Simulation summary

gas-phase reaction MoI2 → MoI + I | a collision-limit estimate on PBE0-D3(BJ) (remark: not checked against measurements) | log10 of the upper limit to the high-pressure-limit rate constant (s⁻¹) at 200 °C: -11.8 | log10 of the upper limit to the high-pressure-limit rate constant (s⁻¹) at 300 °C: -7.1 | log10 of the upper limit to the high-pressure-limit rate constant (s⁻¹) at 400 °C: -3.7